Formula & Space group & System & experiment & Theory & Result \\
\hline
YAsTe & P4/nmm & at p = 4.5 GPa & - & AM05 & electronic density of states near the Fermi level (within about 0.2 eV) 0.332 states/eV per atom \\
BiFe$_2$SbO$_8$ & Immm & under uniaxial strain of +0.8% in the [100] direction & - & BLYP & maximum site-projected spin moment 3.820 μ_B \\
CuAg3Si2Se6 & P1 & - & - & DFT (PBEsol) & bulk modulus B 60 GPa \\
1T-stannic selenide & P$\bar{3}$m1 & under uniaxial strain of +0.75% in the [1$\bar{1}$00] direction & unstrained SnSe2 (P-3m1): band gap = 1.02 eV & HSE12 & calculated E$_g$ 1.49 eV \\